compound, space group, method, B_0 [GPa], observed
ScAs3O9, "Cc, monoclinic", DFT (r2SCAN), 39, -
RbAgSb2S4, "C2/c, monoclinic", r2SCAN+rVV10, 21, -
Li2SrNpF8, "C2, monoclinic", DFT (r2SCAN), 69, -
Sc2Ru3In, "Cmmm, orthorhombic", DFT (r2SCAN), 162, -
Sc2Zn3, "Cmcm, orthorhombic", DFT (r2SCAN), 82, -
ZrZnInAl, "Pmmm, orthorhombic", DFT (r2SCAN), 103, -
magnesium nickel hydride, "C2/c, monoclinic", DFT (r2SCAN), 58, -
LaMgAuAl2, "Imm2, orthorhombic", DFT (r2SCAN), 77, -
10H-zinc sulphide, "P63mc, hexagonal", DFT (r2SCAN), 78, "ZnS (zincblende, F-43m): bulk modulus 77.6 GPa"
SrPd4Au8, "I4/mmm, tetragonal", DFT (r2SCAN), 128, -
Ca3MgAg2, "P4/mmm, tetragonal", DFT (r2SCAN), 34, -
CuPt-ordered InGaP2, R3m, DFT (r2SCAN), 75, -
ZrAu2Zn, "Pmmn, orthorhombic", DFT (r2SCAN), 142, -
Fr2TeBr4Cl2, "I4/mmm, tetragonal", r2SCAN+rVV10, 15, -
Sr3Mg7Pt4, "C2/m, monoclinic", DFT (r2SCAN), 57, -
Ca2Zr2BiSb, "P4mm, tetragonal", r2SCAN+rVV10, 63, -